Calculated properties

[LDA] 1T-PtSe2 (P-3m1), +1% uniaxial strain along [11-20] (remark: doubtful: it relaxed to a cell whose proportions differ from the given one's by over 8%; without LO-TO splitting): highest zone-center phonon frequency = 220 cm-1
[AM05] LaAuZn2Al (Imm2) (remark: doubtful: it includes the strain energy of another functional's geometry): formation energy = -0.47 eV/atom
[SevenNet-0+D3(BJ) (machine-learned potential)] chalcopyrite ZnSiSb2, -0.5% biaxial strain parallel to (100) (remark: without LO-TO splitting): highest zone-center phonon frequency = 323 cm-1
[PET-OMAD-S (machine-learned potential)] MgNbSb (P4/nmm, #129) (remark: doubtful: the cell is unstable against strain in DFT): elastic constant C44 = 33.95 GPa, Poisson's ratio (Hill average) = 0.368